Simulation summary

With HSE06 on r²SCAN+rVV10 geometries, we obtain for orthorhombic antipolar Hf0.5Zr0.5O2 (space group No. 61, Pbca) containing scandium on 12.5% of its cation sites and charge-balancing oxygen vacancies on 3.12% of its O sites (on a (111) polar-phase template at -2% epitaxial strain, in its own energetically favored orientation, one Hf14Zr14Sc4O62 quasirandom configuration) (remark: not checked against measurements; the polar phase is strongly distorted) a ΔE_HOMO relative to the polar Pca2_1 film, aligned at the anions of -0.15 eV and a ΔEC relative to the polar Pca21 film (aligned at the anions) of -0.26 eV. With r²SCAN on HSE06 geometries, we obtain for As on Si's site next to Sn on Si's site in alpha-quartz SiO2 (P3221) (charge 0, spin 1/2, about C1 symmetry, nucleus: As with 4 O at 1.74 to 1.83 Å, part of the defect and with the most spin) (remark: this charge is never the stable one) an arsenic-75 quadrupolar coupling constant CQ of -88.3 MHz and an integrated spin magnetization in the atom's Voronoi volume of 0.420 electrons. Calculations on I_Ge in diamond-cubic germanium (q = +1, without phonon-carrier scattering) with HSE06 (partly with r²SCAN force constants) + T-matrix and Boltzmann transport (remark: the same calculation in r2SCAN missed its lab check on dopants that give free carriers; rough, as its electronic state depends on the k-points; the force constants are rough) yield a defect concentration nd that lowers κL by 10% at 300 K of 3.5e+18 per cm³ and a defect concentration nd that lowers κL by 50% at 300 K of 6.6e+19 per cm³. With r²SCAN molecular dynamics, we obtain for the recoil ejection of H from the surface of β-Si3N4(0001) with 6.0 F per nm² and 6.0 NH per nm² (kick 25° from the outward normal at a random open azimuth to the H atom, which has 1 H-N bond to the surface and lies 0.45 Å below the highest atom, 1.50 nm² cell at 0 K) (remark: not checked against measurements; from the kinematics of one elastic head-on hit from behind, so not a sputtering threshold) a minimum He ion energy needed to transfer the threshold recoil energy of 8.86 eV, a minimum Ne ion energy needed to transfer the threshold recoil energy of 31.4 eV, a minimum Ar ion energy needed to transfer the threshold recoil energy of 59.3 eV, a minimum Kr ion energy needed to transfer the threshold recoil energy of 121 eV, a minimum Xe ion energy needed to transfer the threshold recoil energy of 188 eV and a threshold incident electron energy Eth for knock-on ejection of 2.61 keV. With r²SCAN+rVV10, we obtain for the etch step *Al + *OH + HF(g) + HF(g) → *Al-F + HF(g) + H2O(g) (HF turning OH into H2O, with a second HF as the proton's relay) on hydroxylated α-Al2O3(1-102) with 4.1 terminal and 4.1 bridging OH per nm² (in-plane cell area of 1.22 nm²) a ZPE correction to the reaction energy (separated reactants → separated products) of 0.01 eV. Calculations on the Y_Zr–Y_Zr center in zirconium silicate (ZrSiO4) (I4_1/amd, No. 141) (charge -1, spin 1/2, about Cs symmetry, nucleus: O with 1 Si at 1.61 Å, 1 Y at 2.23 Å and 1 Zr at 2.23 Å, 2.97 Å from the atom with the most spin, mean of 2 alike) with DD-PBE0 on HSE06 geometries (remark: the sign means little, as η is near 1) yield an electric quadrupole interaction constant eQV_zz/h of O-17 of -2.49 MHz. Calculations on Mn_Al in ordered AlSb0.125As0.875 (F-43m, No. 216) (ordered-alloy host, Wyckoff position 16e, coordinated by 3 As and 1 Sb (mean bond length 2.49 Å)) with DFT (r2SCAN) yield a no. of unpaired e⁻ (charge 0) of 4, a no. of unpaired e⁻ (charge -1) of 5, a local magnetic moment on the Mn atom in charge state 0, within its PAW sphere of 4.01 Bohr magnetons and a local magnetic moment on the Mn atom in charge state -1, within its PAW sphere of 4.22 Bohr magnetons. Calculations on an O atom (bonded to 2 In and 1 Ga; 3.54 Å from the defect) at interstitial H (charge +1; as a hydroxyl; nearest metals Ga at 2.3 Å, Ga at 2.7 Å, In at 2.7 Å, Ga at 2.8 Å and Ga at 2.9 Å) in amorphous In-Ga oxide (In:Ga = 1:2) with DFT (r2SCAN) (remark: not checked against measurements; a learned potential made the glass; includes a lasting rearrangement of the glass; without the cell's charged background, about 0.2 eV higher per unit of positive charge; with the core hole its sign may differ) yield an initial-state O 1s core-level shift (CLS) from the mean O binding energy in the defect-free film of 0.08 eV and an initial-state O 1s core-level shift (CLS) from the same atom's binding energy in the pristine structure of 0.20 eV. Calculations on Mn_Ga in wurtzite gallium nitride (P6_3mc, No. 186) (charge state +2, 2 unpaired electrons, free-carrier scattering neglected, directionally averaged) with HSE06 (partly with r²SCAN force constants) + T-matrix and Boltzmann transport (remark: the same calculation in r2SCAN missed its lab check on dopants that give free carriers; the defect's scattering is probably a little low; leaves out scattering by the defect's spin or reorientation; the change in the bonds probably reaches beyond the atoms calculated; from a small supercell, whose images affect the defect strongly) yield a phononic thermal conductivity at 300 K with 1 × 10¹⁷ defects per cubic centimeter of 238 W/(m·K), a lattice thermal conductivity κL (300 K, 1e18 defects/cm³) of 236 W/(m·K), a lattice heat conductivity for 1 × 10¹⁹ defects per cubic centimeter at 300 K of 220 W/(m·K), a phononic thermal conductivity at 300 K with 1 × 10²⁰ defects per cubic centimeter of 158 W/(m·K) and a lattice thermal conductivity (LTC) with 1 × 10^21 defects/cm^3 at T = 300 K of 83.1 W/(m·K). With DFT (PBEsol), we obtain for the band of the rock of CH3 bonded to N (the 2nd highest in wavenumber of 3 such; one mode per cell) at the reacting site after the step Si-H* + Mo(NtBu)2(NMe2)2 → Si-Mo(NtBu)2(NMe2)* + HNMe2 on hydrogen-terminated silicon (100)-(2×1) with one hydrogen atom at each end of every dimer (simulation cell of 1.2 nm²) (remark: not checked against measurements; the product may have lower forms; rough, from few k-points) an in-plane IR intensity per cell (x + y) of 2.6 km/mol. With collision theory for hard spheres 5 Å across, we obtain for the gas-phase abstraction Ir(MeCp)(chd) + F → Ir(cyclo[CH2CHCHCHCHCH])(MeCp) + HF (chd: 1,3-cyclohexadiene) (remark: not checked against measurements; no saddle was found, and the real rate may be far lower) an upper bound on log10(k∞/cm³ molecule⁻¹ s⁻¹) at 100 °C of -9.3, an upper bound on log10(k∞/cm³ molecule⁻¹ s⁻¹) at 200 °C of -9.2, an upper bound on log10(k∞/cm³ molecule⁻¹ s⁻¹) at 300 °C of -9.2 and an upper bound on log10(k∞/cm³ molecule⁻¹ s⁻¹) at 400 °C of -9.2. With PBEsol on r²SCAN geometries, we obtain for Au solute in rhodium aluminide (RhAl) (Pm-3m, No. 221) (chemical potentials bounded by the elemental phases or spontaneous vacancy formation, competing compounds not considered) (remark: the same calculation in r2SCAN missed its lab check) a Rh-rich equilibrium activation enthalpy of diffusion via V_Al, with its most stable site as the zero of energy of 2.84 eV and an equilibrium activation energy Q for diffusion via Al vacancies in the Al-rich limit, measured from its lowest-energy site of 6.56 eV. With LAK with a full core hole on r²SCAN geometries, we obtain for an O atom (neighbours Zn at 1.92 Å (which has 4 O), Zn at 1.98 Å (4 O), In at 2.18 Å (6 O), In at 2.20 Å (6 O)) in amorphous In-Zn oxide (In:Zn = 1:5) (defect-free, quenched sample 1, 1 eV broadening, energy scale calibrated to ZnO's measured peak) (remark: not checked against measurements; a learned potential made the glass) an O K-edge absorption cross section at the 1st of 2 peaks of 0.78 Mb and an O K-edge absorption cross section at the 2nd of 2 peaks of 0.83 Mb. With RPBE on r²SCAN geometries, we obtain for Ta-site B in amorphous Ta75Si25 (mean across local environments, one per site) (remark: not checked against measurements; a learned potential made the glass) an E_sub with μ_B and μ_Ta set to the bulk elements of 0.95 eV. With r²SCAN on r²SCAN+rVV10 geometries, we obtain for a C atom (in CO; bonded to O, and to 4 Cu of the surface) of the adsorbed product of the step CoCp(CO)2 → Co(C5H5)(CO)* + CO* on clean Cu(100) surface (θ = 0.99 nm⁻²) (remark: the product may have lower forms) an atoms-in-molecules (AIM) charge on C in the ground state of 0.65 e, a Bader charge of C with the core hole (hole charge included) of -0.05 e and a screening electrons gained by the adsorbate with the core hole (Bader count, which overstates charge transfer) of 1.18. Calculations on the second transition state in the aqueous cleavage of the Si-H bond of Si-H at a corner of a ten-atom cage cut from silicon and capped with H, as on a (111) face (a cluster model of silicon) by OH⁻ with N(CH3)4⁺ (3 further explicit waters, etchant at 1 mol/L, its parts already together, associative path; at this point: Si-H breaks) with B3LYP-D4/C-PCM yield a Si(central)–H(leaving) bond length of 2.295 Å and an imaginary frequency magnitude of 245 cm⁻¹. Calculations on P6_3mc AlN with a substitutional C_Al concentration of 6.7×10²⁰ cm⁻³ (1.39% of Al sites) (periodic array of neutral dopants, at the undoped r2SCAN lattice, site symmetry m) with DFT (r2SCAN) (remark: not checked against measurements; another form is close in energy, and other methods may prefer it) yield an average linear lattice expansion if the cell were free to relax of -0.136 %, a relative c-axis expansion expected on cell optimization of -0.279 %, an eigenstrain perpendicular to the c axis of -0.065 %, a relative change in lattice parameter per unit dopant concentration of -2.04 Å^3 and a calculated change in Eg due only to the lattice strain from the dopants of 0.026 eV. Calculations on a C atom (bonded to 3 H and C) of intact adsorbed Si(nPr)Cl3 on hydroxylated monoclinic ZrO2(-111), with 4.5 bridging OH per nm² (coverage 0.75 per nm²) with HSE06 ΔSCF on r²SCAN+rVV10 geometries (remark: its lab check passed, but had no case like this; partly dissociated, with a bond stretched by over 18%; at best metastable, as a reacted form is lower; a bond of the surface opens) yield a C 1s BE (vs. E_vac of the adsorbate-free surface, one-point calibration to experiment) of 289.31 eV. With DFT (r2SCAN), we obtain for GaSb (F-43m) with Sn on 3.12% of the Sb sites (5.5×10²⁰ cm⁻³) (periodic array of neutral dopants, at the undoped r2SCAN+rVV10 lattice) (remark: not checked against measurements) a difference in Fermi level depth in the valence band (with SOC minus without, undoped host, rigid bands, equal hole count) of 0.173 eV. Calculations on the reaction OH* + H* → O* + H2(g) (elimination from an adsorbed fragment; the group's H leaves with the other site's H) at two bonded surface atoms (In-OH and N-H) on otherwise clean InN(10-10) surface (surface supercell of 1.61 nm²) with transition-state theory on rev-vdW-DF2//r²SCAN+rVV10 (remark: not checked against measurements; a spin crossing wasn't calculated; the surface rearranged as it relaxed) yield a log10 kIS→TS (k in s⁻¹, IS = start of the path) at 400 °C of -20.8, a log10 kIS→TS (k in s⁻¹, IS = start of the path) at 550 °C of -14.5 and a log10 kIS→TS (k in s⁻¹, IS = start of the path) at 700 °C of -10.2. Calculations on wurtzite Al0.75Sc0.25N with substitutional Ti (8.33% of cations) and substitutional C (8.33% of anions) (zero external stress, single Al32Sc12Ti4C4N44 SQS cell, lowest-lying free (unconstrained) switching path found, 48-f.u. cell) with r²SCAN+rVV10 (remark: not checked against measurements) yield a ferroelectric switching barrier of 66.7 meV per formula unit. Calculations on the etch reaction BaF2(s) + 2 NH3(g) → BaF2(NH3)2(g) of bulk solid BaF2 (Fm-3m) with rev-vdW-DF2//r²SCAN+rVV10 (remark: only r2SCAN+rVV10 has a lab check's verdict) yield an overall energy of reaction per atom etched of 2.42 eV. With optB88-vdW//rev-vdW-DF2, we obtain for the reaction Al(CH2CHCH2)(N(CH3)2)* → Al(N(CH3)2)* + CH2CHCH2* on Al-terminated NiAl(100) (remark: this method puts whole depositions too far uphill) a ΔE_rxn (species adsorbed separately) of -0.45 eV. With optB88-vdW//rev-vdW-DF2, we obtain for the reaction Ni(PF3)* → Ni* + PF3* on Ni-terminated δ-Ni2Si(100) (axes b < a < c) precovered with 1.9 PF3 per nm² (1.05 nm² cell) (remark: this method puts whole depositions too far uphill) a ΔE_rxn (species adsorbed separately) of 0.02 eV.